Simulation summary

| crystal | space group | functional | gravimetric heat of formation (RPA, exothermic positive) [kJ/g] |
|---|---|---|---|
| RbSc2PS2 | P-3m1, #164 | derived from the RPA on formation and cohesion (on r²SCAN's orbitals) | 4.008 |
| Li2Al3AsS4 | I-4m2 | derived from the RPA on formation and cohesion (on r²SCAN's orbitals) | 4.305 |
| Sc3S4 | C2/m, #12 | derived from the RPA on formation and cohesion (on r²SCAN's orbitals) | 5.562 |
| Ti2NiB3 | Pmmm | derived from the RPA on formation and cohesion (on r²SCAN's orbitals) | 2.683 |